First-principles data

reaction [Cu(H$_2$O)$_4$]⁺ + C$_7$H$_6$N$_2$ ⇌ [Cu(C$_7$H$_6$N$_2$)(H$_2$O)$_2$]⁺ + 2 H$_2$O in water, ligand, in any protonation state: benzimidazole by ωB97M-V/SMD//B3LYP-D4 with 12 explicit outer waters plus a DLPNO-CCSD(T) correction found without them (remark: the same calculation in ωB97M-V/SMD missed its lab check; the method's mean absolute error on like measurements is 2.3 log units) => log10 of the binding constant at 25 °C 7.6